DFT results

When the (010) surface of TlHClBr [Cm] (7.5 Å film) is calculated with HISS (remark: doubtful: it includes the strain energy of another functional's geometry), the surface energy is 0.1 J/m2.

When Sr2BiSbO4BrCl [Pm] is calculated with HSE06 hybrid DFT, the volume is 22 Å³/atom.

We ran HSE06 hybrid DFT on Ru2Co2NiAl5 [Amm2] and found that its density of states within about 0.2 eV of the Fermi level is 0.195 states/eV per atom, its spin polarisation near the Fermi level is 6.09 % and its largest spin moment on one atom is 1.006 μB.

When a neutral Rh self-interstitial in Ba8RhPtAg2 [P2/m] (24-atom cell) is calculated with vdW-DF-C09, the density of states within about 0.4 eV of the Fermi level is 0.536 states/eV per atom.

When MgIrNiGa [F-43m] is calculated with BLYP, the density of states within about 0.4 eV of the Fermi level is 0.395 states/eV per atom.

When the (100) surface of La3IrPt [C2/m] (14.2 Å film) is calculated with optB88-vdW, the computed band gap is 0.0 eV.

We ran r2SCAN meta-GGA on a neutral Lu vacancy in Cs2Lu2Bi2S [I4/mmm] (35-atom cell) and found that its density of states within about 0.4 eV of the Fermi level is 0.295 states/eV per atom.

We ran r2SCAN meta-GGA on LaPtAuAl2 [P4/nmm] and found that its density of states within about 0.2 eV of the Fermi level is 0.587 states/eV per atom.

When a neutral H interstitial in TlGeSbBr6 [P312] (27-atom cell) is calculated with GW (G0W0 from r2SCAN), the computed widest gap near the Fermi level is 3.139 eV and the computed gap between filled and empty levels is 3.139 eV.

When a (110)-oriented surface of YCuP [I41md] (5.5 Å film) is calculated with DFT (PBEsol), the ionization energy is 3.5 eV.

We ran DFT-LDA on a (11-20)-oriented surface of Pt2CuIn4 [R-3m] (10.7 Å film) and found that its work function is 4.4 eV.

We ran DFT (PBEsol) on a (100)-oriented surface of W2CoPt [I4/mmm] (7.5 Å film) and found that its computed band gap is 0.0 eV.

When Pb substituting for Mn in AgCu2MnSe4 [I-42m] (1 in 4) is calculated with r2SCAN meta-GGA, the density of states within about 0.4 eV of the Fermi level is 0.638 states/eV per atom, the spin polarisation near the Fermi level is 18.15 %, the net spin moment of the cell is 7.162 μB and the largest spin moment on one atom is 3.921 μB.

We ran DFT-LDA on a neutral vacant Sc site in ScHf2Pt2 [P4/mbm] (30-atom cell) and found that its density of states within about 0.4 eV of the Fermi level is 0.874 states/eV per atom.

We ran HISS on a two-dimensional crystal of BiSbSeTe2 [Cm] (2 layers) (remark: doubtful) and found that its electron affinity is 4.4 eV.

We ran DFT (PBEsol) on TiPdNiAl [F-43m] and found that its bulk modulus is 176 GPa.

We ran optB88-vdW on a (010)-oriented surface of NbV2C [Cmcm] (8.8 Å film) (remark: doubtful: it includes the strain energy of another functional's geometry) and found that its surface energy is 3.0 J/m2.

We ran HSE06 hybrid DFT on a (100)-oriented surface of Cu8In [I4/mmm] (11.6 Å film) and found that its work function is 4.2 eV.

When a neutral vacant Mn site in Rb3MnH5 [I4/mcm] (36-atom cell) is calculated with DFT-LDA (remark: not the ground state), the net spin moment of the cell is 13 μB and the largest spin moment on one atom is 4.637 μB.

When SiCN2 [Pmn21] is calculated with DFT (PBEsol), the mean electron effective mass is 0.63 m_e.

When a Ca atom occupying a Hg lattice site in zincblende HgSe (1 in 16) is calculated with HSE06 hybrid DFT, the substitution energy is -3.1 eV.

We ran vdW-DF3-opt2 on the (110) surface of Ag7Cu [P4/mmm] (10.1 Å film) and found that its computed band gap is 0.0 eV.

We ran SevenNet-l3i5 (machine-learned potential) on Be2Si2PAs3 [C2] and found that its shear modulus (Hill average) is 45.18 GPa, its Young's modulus (Hill average) is 115.9 GPa and its Poisson's ratio (Hill average) is 0.283.

We ran DFT (PBEsol) on the (100) surface of CrB-type VB [Cmcm] (6.0 Å film) and found that its surface energy is 4.8 J/m2.